Crystal & Functional & Nearest-neighbour C_ads–Ru_surf distance [Å] & Nearest-neighbour O_ads–Ru_surf distance [Å] & Longest C-C bond length in the adsorbate [Å] & d_C–O of the adsorbed species [Å] \\
\hline
CH2C(C)CCHCHC(C)CCHO adsorbed on Ru(0001) & rev-vdW-DF2 & 1.94 & 2.10 & 1.50 & 1.28 \\